GaTa4Te2Se2S4 (Imm2, #44) by MS1 (remark: doubtful: the cell and its end members may not have kept one structure) -> formation energy referenced to the F-43m phases of Ta4GaTe4S4 and Ta4GaSe4S4 5.268 meV atom⁻¹